Computed values

wurtzite GaN in P63mc, As on N's site next to Fe on Ga's site, charge +1, spin 2, about C3v symmetry, nucleus: Fe with 3 N at 1.91 Å and 1 As at 2.30 Å, part of the defect and with the most spin by r²SCAN on HSE06 geometries (remark: transition-metal guests' couplings missed their lab check; may be spin-contaminated; the orbital term is left out, and may be large) -> ⁵⁷Fe isotropic HFC constant -6.16 MHz, axial component T of the ⁵⁷Fe hyperfine tensor (A∥ = a$_{iso}$ + 2T) -3.06 MHz
1L-HfS$_2$ on polar 1L-CuInP$_2$Se$_6$, √3×√3 on 1×1, 30° twist, polar layer lattice-matched by strain, its polarization P directed away from HfS$_2$, contact at its Cu-free surface by rev-vdW-DF2 (remark: not checked against measurements) -> E$_{VBM}$ − E$_{vac}$ (top side) -5.748 eV, vacuum-aligned CBM (top-side vacuum reference) -5.358 eV
one S atom on free-standing monolayer 1H-WS2 with two S vacancies, one in each face and as close as they can be, translocation transition state by HSE06-D3(BJ) on r²SCAN+rVV10 geometries (remark: bonds of the sheet break open; changing places with one of the sheet's atoms may be far easier) -> total m$_{spin}$ 2 Bohr magnetons, computed gap between the highest occupied and lowest unoccupied states at Γ for a sheet supercell of 79 atoms 1.65 eV
amorphous InGaZnO$_4$ with 6.9 OH/nm², band of the C-C stretch of CH3 bonded to C (mixed with the O-C stretch of CH bonded to two C and O; the lower in wavenumber of 2 such; one mode per cell) at the reacting site after the step O-AlMe(OiPr)* + H2O → O-Al(OH)(OiPr)* + CH4 (earlier: AlMe2(OiPr) monomer binds at O-H and loses Me as CH4), lateral cell size 1.2 nm² by DFT (PBEsol) (remark: such values missed their lab check in r2SCAN+rVV10; one small patch, and a learned potential made the glass; the product may have lower forms) -> band position (harmonic approximation) 832 cm-1
Rh(hfac)(CO)$_2$* → Rh(CF$_3$C(O)CC(CF$_3$)O)(CO)$_2$* + H* on Rh(211) with 5.6 CH$_3$ nm⁻² preadsorbed, 1.78 nm² cell, hfac: hexafluoroacetylacetonate by rev-vdW-DF2 -> TS C···H distance (bond cleavage) 1.66 angstrom, modulus of the imaginary harmonic frequency of the transition structure on a rigid slab 767 cm-1, net charge on the adsorbate at the saddle point (Bader partitioning) -1.23 e, ΔZPE‡ (forward) -0.15 eV
TaB2 in P6/mmm, Nb on Ta's site by r2SCAN meta-GGA -> Nb Bader charge 1.39 e, local magnetic moment on Nb 0 Bohr magnetons, relaxation volume ΔV$_{rel}$ 0.4 Å3, minimum Nb-B distance 2.43 angstrom, minimum Nb-Ta distance 3.09 angstrom
freestanding HfO$_2$ membrane with (111) faces and 5 cation layers, derived from the polar oIII polymorph (Pca2_1), spontaneous polarization along c, 1 O²⁻ per 45 Å² cell added at the face P points toward and removed at the face P points away from by one-shot HSE06 on r²SCAN+rVV10 orbitals and geometries (remark: not checked against measurements) -> IP − IP_bare (each from the bulk valence band edge and averaged over both faces) -1.22 eV
γ-InSe (R3m) with Cd on 3.12% of the In sites (5.3×10²⁰ cm⁻³), bulk layered crystal, periodic array of neutral dopants, site beside 3 Se and 1 In (in its layer's lower half, along z), at the undoped r2SCAN+rVV10 lattice, site symmetry 3m, no spin-orbit coupling by LAK on r²SCAN+rVV10 geometries (remark: not checked against measurements; another form is close in energy, and other methods may prefer it) -> number of free holes per dopant atom 1
NiSi in Pnma, Al-C pair (Al on Si's site and C off-centre on a vacant Ni site), MnP type structure, 96-site supercell, 2.02 Å apart, on lattice sites 2.26 Å apart, sharing 1 host neighbour, C beside 3 Si and 1 Ni by RPBE on rescaled r²SCAN geometries (remark: not checked against measurements; may include binding to the vacancy beside C; the interaction reaches far, so further shells and periodic images may matter) -> E$_b$ (positive if bound) 0.224 eV
rhombohedral lanthanum aluminum oxide in R$\bar{3}$c, Ga diffusing interstitially, path: the lowest for long-range travel, charge +1 by DFT (PBEsol) (remark: rough, as the host's stress is far from linear; a rival form or path lies close; not checked against measurements) -> lowest principal value of the elastic dipole difference, saddle point minus orientation-averaged ground state (positive = expansive) -2.0 eV, middle principal value of the elastic dipole difference between the transition state and the orientational average of the ground state, positive for expansion -1.4 eV, largest eigenvalue of ΔP$_{ij}$ = P$_{ij}$(saddle) − ⟨P$_{ij}$(ground state)⟩ averaged over orientations (positive for lattice expansion) 20.8 eV
hafnium metal in P6$_3$/mmc, cleavage along the (11$\bar{2}$0) plane, split where the atomic layer spacing is 1.60 Å by r²SCAN+rVV10 on r²SCAN geometries (remark: not checked against measurements; r2SCAN probably overstates the clean faces' magnetism) -> Griffith work of fracture after relaxation in a 1×1 in-plane cell (both fracture surfaces together) 4.45 J/m2, unrelaxed cleavage energy (total for both faces) 4.78 J/m2, critical stress σ$_c$ for rigid cleavage, estimated at the r²SCAN peak-stress opening 21.5 GPa
borosilicate glass with a 4:15 molar ratio of boron to silicon (model composition Si$_{30}$B$_8$O$_{72}$), one triplet O2 molecule, static, min.-energy site, 1 cell, d(center–nearest atom) = 3.13 Å in pristine glass, min. contact d(O···B) = 3.00 Å by r²SCAN+rVV10 (remark: the glass is a bond-switching model; the search can miss sites where the gas takes an electron or reacts) -> atoms-in-molecules (AIM) net molecular charge -0.01 e, guest-to-free-molecule spin moment ratio 0.99, molecular bond length 1.224 angstrom, displacement of the most displaced atom of the amorphous host 0.08 angstrom, ΔE$_{strain}$ of the amorphous host 0.00 eV
Ir(CH3C(O)CHC(CH2)O)(acac)2 adsorbed on Ir(100), acac: acetylacetonate by r²SCAN+rVV10//rev-vdW-DF2 (remark: the same calculation in rev-vdW-DF2 missed its lab check) -> ΔE$_{form}$ (ref. Ir(s), CH$_4$(g), H$_2$O(g), H$_2$(g)) 14.13 eV
clean α-Al$_2$O$_3$(0001), reaction Al* + 3 HCl(g) + 2 N2H4(g) → Al vacancy holding 3 H + AlCl3(N2H4)2(g) at a top Al atom (originally bonded to 3 O), lateral cell area of 1.37 nm² by r²SCAN+rVV10 (remark: not checked against measurements) -> overall reaction energy per atom removed -4.38 eV
C-type yttrium(III) oxide, Hf-on-Y substitution next to a N-on-O substitution, charge -1, spin 1/2, on the Y site with 6 O at a mean 2.28 Å, about C1 symmetry, nucleus: Y with 6 O at 2.25 to 2.38 Å, 3.8 Å from the atom with the most spin by DD-PBE0 on HSE06 geometries -> site spin magnetisation (Voronoi-cell integration) 0.129 electrons
gas-phase adduct of IrCl(CO)$_2$ with CH$_4$ preceding oxidative addition to form IrH(CH$_3$)Cl(CO)$_2$, multiplicity: singlet by PW6B95-D3(BJ)//ωB97X-D3(BJ) (remark: not checked against measurements) -> enthalpy at 298 K with respect to the infinitely separated reactants -29.7 kJ mol⁻¹
LaF$_3$ surface with (0001) orientation, ligand transfer F* + AlH(CH3)2 → H* + AlF(CH3)2, which hands H to a top La atom (originally bonded to 9 F), lateral cell area of 1.33 nm² by r²SCAN+rVV10 (remark: not checked against measurements) -> adsorption energy before reaction (negative if bound) -1.81 eV
N on O's site near the interface of SiO2 on the polar faces of Al0.25Ga0.75N, 2.1 Å into the amorphous SiO2 from interface 2, the N face, (000-1), of Al0.25Ga0.75N against SiO2, at a site bonded to 1 Ga + 1 Si by HSE06 hybrid DFT (remark: one site in one model; this method missed its lab check) -> E$_t$ − E$_v$ (+2/+1), Al$_{0.25}$Ga$_{0.75}$N 0.85 eV, E$_C$ − E$_t$ (+2/+1, Al$_{0.25}$Ga$_{0.75}$N) 2.87 eV, trap energy E$_T$ − E$_V$ for the +2/+1 transition, with respect to the a-SiO$_2$ valence band 1.71 eV, energy from the +2/+1 transition level up to the amorphous SiO$_2$ CBM 5.77 eV, E$_t$ − E$_v$ (+1/0), Al$_{0.25}$Ga$_{0.75}$N 1.65 eV, E$_C$ − E$_t$ (+1/0, Al$_{0.25}$Ga$_{0.75}$N) 2.07 eV
Si(110) with an on-top H monolayer (one per top Si) plus an additional 3.2 HF per nm², recoil ejection of SiH2F from the surface, entire SiH$_2$F fragment knocked perpendicularly away from the surface, initially held by 1 Si–Si bond with its Si atom 0.95 Å lower than the highest atom, lateral cell area 1.25 nm², 0 K by r²SCAN molecular dynamics (remark: this method missed its lab check on differences between elements' cohesive energies; the threshold for a recoil of one of its atoms alone could be quite different) -> threshold recoil energy E$_{th}$ 5.04 eV, threshold recoil energy as a multiple of the removal energy without relaxation 1.66
acetylacetone (enol) adsorbed on fluorinated wurtzite ZnO(0001), with 5.6 bridging F per nm², molecularly adsorbed at 0.92 per nm² by r²SCAN+rVV10 (remark: the slab has an unscreened polarization field; a bond of the surface opens) -> closest bonding distance of adsorbate O to surface Zn 2.06 angstrom, minimum H-bond length, adsorbate O-H···F (H···acceptor distance) 1.21 angstrom, largest change in O-H bond length on adsorption 0.099 angstrom, maximum adsorption-induced C–C bond length change -0.019 angstrom, largest change in C-O bond length on adsorption 0.018 angstrom
gallium(III) antimonide in F$\bar{4}$3m, struck Sb lattice atom, T = 0 K, 144 atoms, CN = 4 (Ga), initial velocity along [0.17 -1 0.01], 48° off the PKA→bonded neighbor vector, impact parameter b = 1.8 Å to Ga 4.8 Å ahead by r²SCAN molecular dynamics -> highest kinetic energy reached by any atom except the primary knock-on atom after a recoil of 6.91 eV 1.2 eV, highest kinetic energy reached by any atom except the primary knock-on atom after a recoil of 8.29 eV 1.3 eV, highest kinetic energy reached by any atom except the primary knock-on atom after a recoil of 9.95 eV 2.3 eV, highest kinetic energy reached by any atom except the primary knock-on atom after a recoil of 11.9 eV 1.7 eV, highest kinetic energy reached by any atom except the primary knock-on atom after a recoil of 14.3 eV 2.0 eV, highest kinetic energy reached by any atom except the primary knock-on atom after a recoil of 15.7 eV 1.5 eV
Ge-H bond cleavage in GeH(SiH$_3$)$_2$-H (SiGe cluster model) by aqueous NH$_2$O⁻, with 3 extra water molecules treated explicitly, 1 mol L⁻¹ etchant, direct pathway involving no adduct by PBE0-D3(BJ)/SMD//B3LYP-D4 (remark: this method missed its lab check) -> Gibbs free energy of the reactant complex relative to the separated reactants at 25 °C 28.2 kJ mol⁻¹, relative Gibbs free energy of the TS for Ge–O formation, Ge–H cleavage and 2 H transfers at 25 °C (separated reactants = 0) 124.1 kJ mol⁻¹, Gibbs energy ΔG of the post-reactive complex relative to the reactants at infinite separation (25 °C) 38.8 kJ mol⁻¹
amorphous sp²-bonded BN, reaction B-N + HCl → B-Cl + H-N of one molecule with one B-N bond, at one 1.47 Å bond picked as typical, with the attacked B bonded to 3 N, and the leaving N to 3 B at angles of 110° and 122° to the bond by r²SCAN+rVV10 (remark: this method missed its lab check on reaction energies; the glass is a bond-switching model; the molecule splits at another bond first) -> reaction free energy (25 °C, 1 bar of each gas) 0.43 eV, reaction free energy (400 °C, 1 bar of each gas) 1.00 eV, reaction free energy (900 °C, 1 bar of each gas) 1.72 eV
nitrogen on the oxygen site near the interface of a-HfO$_2$ on a-InGa$_3$Zn$_2$O$_8$, 1.1 Å into the amorphous HfO2 from interface 1, at a site bonded to 3 Hf, Fermi level at the VBM of amorphous InGa3Zn2O8, against N2 molecules and O2 molecules by HSE06 hybrid DFT (remark: one site in one model; not checked against measurements) -> ΔH$_f$ (q = 0) 5.38 eV, ΔH$_f$ (q = -1) 7.49 eV
β-Si$_3$N$_4$(0001) substrate with reactive-site densities of 6.0 NH$_2$/nm² and 6.0 NH/nm², reaction N-H* + FeCp2 → N-Fe(C5H5)* + CpH (first ligand exchange), 1.50 nm² slab cell by rev-vdW-DF2//r²SCAN+rVV10 (remark: r2SCAN+rVV10 missed its lab check on barriers; a spin crossing wasn't calculated; its electronic state is in doubt) -> forward reaction barrier from the adsorbed state 3.21 eV, transition state energy with respect to the isolated reactants 2.75 eV, backward barrier from the adsorbed products 1.38 eV, max(E$_j$ − E$_i$) over all states i and later states j of the reaction path, including the desorbed state 3.21 eV
HfF$_4$ surface with ($\bar{1}$11) orientation, reaction Hf* + 4 F* + 2 CH4(g) → Hf vacancy + HfF2(CH3)2(g) + 2 HF(g) at a top Hf atom (originally bonded to 6 F), lateral cell area of 1.78 nm² by ωB97M-V//r²SCAN+rVV10 (remark: r2SCAN+rVV10 missed its lab check on which materials etch) -> overall reaction energy per atom removed 7.51 eV
niobium subnitride in P$\bar{3}$1m, Au-on-Nb substitution by r2SCAN meta-GGA (remark: not checked against measurements) -> defect formation energy of dissolved Au, chemical potentials fixed by bulk Au and bulk Nb 3.25 eV
bare tetragonal SrTiO3(001), TiO2-ended, ordered monolayer of the amine C10H6F17N (R-NH2 → RNH2*, R = 1H,1H,2H,2H-perfluorodecyl) by rev-vdW-DF2 (remark: not checked against measurements; a small difference, which magnifies errors) -> ΔE$_{rxn}$ per additional molecule for a coverage change from 1.65 to 2.20 nm⁻² (exothermic if negative) -1.7 eV, ΔE$_{rxn}$ per additional molecule for a coverage change from 2.20 to 3.30 nm⁻² (exothermic if negative) -1.4 eV
cobalt metal in P6$_3$/mmc, O atoms dispersed at random in the lattice interstices, concentration of 3.1 per 100 lattice sites, magnetic moments initialized parallel by DFT (PBEsol) -> average magnitude of the atomic magnetic moments 1.54 Bohr magnetons, largest absolute magnetic moment on any atom 1.68 Bohr magnetons
gaseous RhBr4, name: rhodium tetrabromide by binary-encounter-Bethe (BEB) theory on G0W0 levels//ωB97X-D3(BJ) (remark: not checked against measurements) -> total electron-impact ionization cross section at 70 eV 22.5 Å², total electron-impact ionization cross section at 100 eV 21.3 Å², total electron-impact ionization cross section at 200 eV 16.3 Å², total electron-impact ionization cross section at 500 eV 9.34 Å², total electron-impact ionization cross section at 1000 eV 5.60 Å²
SiF$_3$CH$_3$ on the Si/Ti-terminated C54 TiSi$_2$(131) surface (a < b < c setting) by detailed balance with unit sticking on r²SCAN+rVV10//rev-vdW-DF2 (remark: the same calculation in rev-vdW-DF2 missed its lab check on binding energies) -> log10 k$_{des}$ (s⁻¹) at 200 °C 7.0, log10 k$_{des}$ (s⁻¹) at 300 °C 8.4, log10 k$_{des}$ (s⁻¹) at 400 °C 9.5
Ge(100)-2×1 with the dangling bond of every dimer atom saturated by one F, etch step (*Ge)2(*GeF)GeF + Cl2(g) → (*Ge)2GeClF + *GeClF (Cl2 breaking the Ge-Ge dimer bond), periodic slab with a lateral area of 1.28 nm² by r²SCAN+rVV10 (remark: this method missed its lab check on barriers; a lower path may exist; a state is metallic, and so sensitive to the k-mesh) -> ΔE‡ relative to the adsorbed reactants 0.81 eV, barrier height relative to the separated reactants 0.54 eV, energy barrier for the reverse reaction 4.05 eV, E$_a$,overall (largest value of later-state energy minus earlier-state energy) 0.81 eV